* orthorhombic tridymite (SiO2) in C2221, -2% uniaxial strain along [001]: Tersoff (force field) energy relative to the unstrained cell 0.960 meV/atom, uniaxial stress, positive in tension -0.989 GPa
* In6Se5S, free-standing 2D crystal, +1.2% equibiaxial in-plane strain: PBEsol energy relative to the unstrained cell 2.132 meV/atom, mean in-plane stress, positive in tension 0.829 N/m
* monoclinic ordered Ge0.3125Si0.6875 in Pm, under biaxial strain of -1% in the (010) plane: PET-OMAD-S (machine-learned potential) energy relative to the unstrained cell 2.091 meV/atom, mean in-plane stress, positive in tension -1.646 GPa
* CsK3Cl4 in R-3m, -1.6% uniaxial strain along [11-20]: SevenNet-l3i5+D3(BJ) (machine-learned potential) energy relative to the unstrained cell 0.458 meV/atom, uniaxial stress, positive in tension -0.275 GPa
* Ga5AlSb6 in Cm, +1.8% shear strain between [010] and [100]: PBEsol energy relative to the unstrained cell 0.723 meV/atom, shear stress 0.447 GPa
* In4GaP4As in Cm, -1% biaxial strain in the (001) plane: SevenNet-l3i5 (machine-learned potential) energy relative to the unstrained cell 1.732 meV/atom, mean in-plane stress, positive in tension -1.075 GPa
* hexagonal LuAlO3 in P6_3/mmc, under biaxial strain of -0.5% in the (10-10) plane: PBEsol energy relative to the unstrained cell 0.627 meV/atom, mean in-plane stress, positive in tension -1.520 GPa
* W4Se7S in Cm, +1.5% shear strain between [001] and [010]: PET-OMat-S+D3(BJ) (machine-learned potential) energy relative to the unstrained cell 1.043 meV/atom, shear stress 1.137 GPa
* GeSi3O8 in Cmmm, -0.8% biaxial strain in the (001) plane: PET-OMAD-S+D3(BJ) (machine-learned potential) energy relative to the unstrained cell 1.630 meV/atom, mean in-plane stress, positive in tension -4.115 GPa
* cubic ordered Si0.25Ge0.75C in P-43m, under biaxial strain of -3% in the (111) plane: MACE-MPA-0 (machine-learned potential) energy relative to the unstrained cell 28.65 meV/atom, mean in-plane stress, positive in tension -13.53 GPa
* CoCdSb2S2 in Pm, -3% biaxial strain in the (001) plane: PET-OMat-S (machine-learned potential) energy relative to the unstrained cell 15.81 meV/atom, mean in-plane stress, positive in tension -3.977 GPa
* monoclinic HfO2, under biaxial strain of -0.5% in the (100) plane: PBEsol energy relative to the unstrained cell 0.692 meV/atom, mean in-plane stress, positive in tension -2.007 GPa